DFT results

GaInSc2O6 (R-3), ordered R-3 structure with 0% unlike-atom pairs | LDA | energy relative to the ordered R3 structure: 8.554 meV atom⁻¹
GaAl3O6 (R-3) | PBEsol (remark: doubtful: it includes the strain energy of another functional's geometry) | energy relative to the ordered R3 structure: 1.610 meV atom⁻¹
AlGa3O6 (R32), ordered R32 structure with 50% unlike-atom pairs | MACE-MPA-0 (machine-learned potential) | energy relative to the ordered R3 structure: 7.265 meV atom⁻¹
V2InTlO6 (R-3), ordered R-3 structure with 100% unlike-atom pairs | optB86b-vdW (remark: doubtful: it includes the strain energy of another functional's geometry) | energy relative to the ordered R3 structure: 9.706 meV atom⁻¹
Ga3InO6 (R-3), ordered R-3 structure with 50% unlike-atom pairs | r2SCAN | energy relative to the ordered R3 structure: 10.19 meV atom⁻¹
AlGa2ScO6 (R-3), ordered R-3 structure with 100% unlike-atom pairs | LDA (remark: doubtful: it includes the strain energy of another functional's geometry) | energy relative to the ordered R3 structure: 12.48 meV atom⁻¹
Al2GaScO6 (R32), ordered R32 structure with 25% unlike-atom pairs | SevenNet-l3i5 (machine-learned potential) | energy relative to the ordered R3 structure: 8.282 meV atom⁻¹
In3ScO6 (R32), ordered R32 structure with 38% unlike-atom pairs | PBEsol (remark: doubtful: it includes the strain energy of another functional's geometry) | energy relative to the ordered R3 structure: -0.157 meV atom⁻¹
ScIn2GaO6 (R-3), R-3 order with 100% unlike pairs | PBE | energy relative to the ordered R3 structure: 2.834 meV atom⁻¹
GaIn3O6 (R-3) | SevenNet-l3i5 (machine-learned potential) | energy relative to the ordered R3 structure: 6.603 meV atom⁻¹
Ti2MnCdO6 (R-3), ordered R-3 structure with 0% unlike-atom pairs | SevenNet-l3i5 (machine-learned potential) (remark: not the ground state) | energy relative to the ordered R3 structure: 4.834 meV atom⁻¹
Al2GaInO6 (R32), ordered R32 structure with 0% unlike-atom pairs | PBEsol+D3(BJ) (remark: doubtful: it includes the strain energy of another functional's geometry) | energy relative to the ordered R3 structure: 2.999 meV atom⁻¹